| formula | symmetry | case | theory | remark | result | measured |
|---|---|---|---|---|---|---|
| TaNbSb2O10 | Pm, no. 6 | +2.4% biaxial strain parallel to (001), zero out-of-plane strain | GGA-PBEsol | - | energy relative to the unstrained cell 18.65 meV/atom; mean in-plane stress, positive in tension 9.675 GPa | - |
| Mo6Cu7 | R-3m, no. 166 | - | MACE-MPA-0 (machine-learned potential) | - | volume 13.5 Å³ per atom | - |
| InGa4N5 | R3m | - | GGA-PBE | - | volume 12.6 Å³ per atom | - |
| MnAsS | Pnma | - | GGA-PBE | not the ground state | formation energy -0.28 eV per atom | - |
| La2PbS4 | I-42d, no. 122 | +1.5% strain applied along the [110] axis | PET-MAD-S 1.6+D3(BJ) (machine-learned potential) | - | energy relative to the unstrained cell 0.970 meV/atom; uniaxial stress, positive in tension 0.754 GPa | - |
| epsilon-TaN | P-62m, no. 189 | - | GGA-PBE | - | formation energy -1.18 eV per atom | TaN (phase not stated): formation enthalpy -58.2 kcal/mol (298 K) |
| InAl2N3 | Cm, no. 8 | +2% equibiaxial strain in (010) | PBE0@PBE | - | calculated band gap 3.14 eV | - |
| β-Mo2N | - | +2% equibiaxial strain in (001) | r²SCAN | - | lattice constant a 4.348 Å; lattice constant c 7.770 Å; density 9.311 g/cm³; mean distance to the nearest neighbour 2.074 Å; shortest distance from N to its first shell of neighbours 2.074 Å; longest distance from N to its first shell of neighbours 2.178 Å | unstrained Mo2N (tetragonal, I41/amd): a = 4.2, c = 8.01 Å; unstrained Mo2N (β, tetragonal, I41/amd): density 9.3 g/cm³ |